First-principles data

formula	space group	system	theory	remark	result
Ru2Pt	R32	Au substituting for Ru (next to 6 Pt and 6 Ru), 1 in 16	DFT-LDA	-	electronic density of states near the Fermi level (within about 0.4 eV) 1.190 states/eV per atom
TaMo$_3$S$_8$	Imm2, orthorhombic	-	vdW-DF2	doubtful	electronic density of states near the Fermi level (within about 0.4 eV) 0.248 states/eV per atom
Ti$_4$NbN$_5$	R$\bar{3}$m, rhombohedral	neutral antisite titanium on the niobium sublattice (Ti$_\text{Nb}$), 40 atoms/cell	r2SCAN meta-GGA	-	electronic density of states near the Fermi level (within about 0.4 eV) 0.412 states/eV per atom
In$_2$AlNSb$_2$	P3m1, trigonal	neutral vacancy on the aluminum sublattice (V$_\text{Al}$), 24 atoms/cell	DFT (PBEsol)	-	electronic density of states near the Fermi level (within about 0.4 eV) 0.329 states/eV per atom
AgSe	F$\bar{4}$3m, cubic	neutral antisite selenium on the silver sublattice (Se$_\text{Ag}$), 32 atoms/cell	PBE+D3(BJ)	-	electronic density of states near the Fermi level (within about 0.4 eV) 0.748 states/eV per atom
Ag3Sb	Pmm2	Mg substituting for Ag (site 3 of 3), 16.7% Mg	DFT-LDA	-	electronic density of states near the Fermi level (within about 0.4 eV) 0.306 states/eV per atom
WMo2ReS8	Pmm2	P substituting for S (next to 1 Mo and 2 W), 6.25% P	optB88-vdW	-	electronic density of states near the Fermi level (within about 0.4 eV) 0.298 states/eV per atom
B20 rhodium germanide	-	antimony substituting for germanium (Sb$_\text{Ge}$), substituted fraction x = 1/16	DFT (PBEsol)	-	electronic density of states near the Fermi level (within about 0.4 eV) 0.326 states/eV per atom
WTaGeSi$_3$	P4mm, tetragonal	-	DFT (PBE)	-	electronic density of states near the Fermi level (within about 0.4 eV) 0.236 states/eV per atom
W$_3$MoGeSi$_7$	Pm, monoclinic	neutral vacancy on the silicon sublattice (V$_\text{Si}$) (site 6 of 7), 24 atoms/cell	LAK	-	electronic density of states near the Fermi level (within about 0.4 eV) 0.350 states/eV per atom
HfTiN$_2$	P4/mmm, tetragonal	with +2% equibiaxial strain applied parallel to (001)	DFT (PBEsol)	-	electronic density of states near the Fermi level (within about 0.4 eV) 0.406 states/eV per atom
ZnCuSi$_2$O$_6$	Cm, monoclinic	-	DFT (PBEsol)	-	electronic density of states near the Fermi level (within about 0.4 eV) 0.243 states/eV per atom; degree of spin polarisation around E$_F$ -71.40 %; largest atomic spin magnetic moment 0.464 μ_B
WAl$_{12}$	Im$\bar{3}$, cubic	germanium substituting for aluminum (Ge$_\text{Al}$), substituted fraction x = 1/24	r2SCAN meta-GGA	-	electronic density of states near the Fermi level (within about 0.4 eV) 0.289 states/eV per atom
Hf3SnSe8	P-3m1	-	r2SCAN+rVV10	-	electronic density of states near the Fermi level (within about 0.4 eV) 0.121 states/eV per atom
In$_3$AsSbP	Cmc2$_1$, orthorhombic	-	DFT (PBE)	-	electronic density of states near the Fermi level (within about 0.4 eV) 0.420 states/eV per atom
C11b niobium disilicide	-	molybdenum substituting for niobium (Mo$_\text{Nb}$), substituted fraction x = 1/9	DFT (PBE)	-	electronic density of states near the Fermi level (within about 0.4 eV) 0.311 states/eV per atom